Simulation summary

Q: What does r2SCAN+rVV10 give for atomic F adsorbed on Si0.5Ge0.5(100), with OH on each dimer's Si and H on its Ge, on alternate sides of the row (coverage 0.82 per nm²) (remark: one random arrangement of the alloy; a bond of the surface opens)?
A: The deformation energy of the surface is 2.68 eV, the interaction energy of the deformed adsorbate and surface is -6.96 eV, the nonlocal dispersion term of the adsorption energy is -0.08 eV, the zero-point energy change on adsorption is 0.06 eV and the highest harmonic wavenumber of the adsorbate is 836 cm-1.

Q: What does r²SCAN give for Se_N at the (111) intrinsic stacking fault in boron nitride [#216] (charge +1) (remark: not checked against measurements)?
A: The segregation energy (on the site nearest the fault plane, negative if bound, from the side of the polar fault on which the guest's energy is lower) is -0.164 eV and the segregation energy (on the lowest site near the fault, negative if bound, from the side of the polar fault on which the guest's energy is lower) is -0.181 eV.